DFT-HSE06 run on Cu2ScInO4 (P2/m) finished: magnetic moment per atom = 0.00 μ_B/atom
r2SCAN+U+rVV10 run on nickel molybdate (R-3) finished: magnetic moment per atom = 0.00 μ_B/atom
DFT-r2SCAN run on YSc5N6 (C2/m) finished: magnetic moment per atom = 0.00 μ_B/atom
r2SCAN+rVV10 run on CsCuTeS7 (P2_1) finished: magnetic moment per atom = 0.00 μ_B/atom
r2SCAN+D4 run on 1T-HfSe2 (P-3m1) finished: magnetic moment per atom = 0.00 μ_B/atom
DFT-r2SCAN run on CsMg6Hf11Cd3ZnB30 (P31m) finished: magnetic moment per atom = 0.00 μ_B/atom
DFT-r2SCAN run on MnZnGe (Amm2) finished: magnetic moment per atom = 0.00 μ_B/atom
r2SCAN+rVV10 run on KSi2 (P-3m1) finished: magnetic moment per atom = 0.00 μ_B/atom
r2SCAN+rVV10 run on K3Na3Bi7Te14 (Pm) finished: magnetic moment per atom = 0.00 μ_B/atom
DFT-r2SCAN run on Sc3MgSb3Te (P4/mmm) finished: magnetic moment per atom = 0.00 μ_B/atom
r2SCAN+rVV10 run on Pb2Mn5O12 (P-1) finished: magnetic moment per atom = 0.00 μ_B/atom
DFT-r2SCAN run on KTh2O2 (I4/mmm) (remark: the magnetic order is undecided) finished: magnetic moment per atom = 0.14 μ_B/atom
DFT-r2SCAN run on NiRu3IrPt2 (Pnma) (remark: the magnetic order is undecided) finished: magnetic moment per atom = 0.20 μ_B/atom
r2SCAN+rVV10 run on RaHfN2 (Cmce) finished: magnetic moment per atom = 0.00 μ_B/atom
DFT-r2SCAN run on Be6HgH12 (R-3) finished: magnetic moment per atom = 0.00 μ_B/atom
DFT-r2SCAN run on CoPdPt (R-3m) finished: magnetic moment per atom = 0.87 μ_B/atom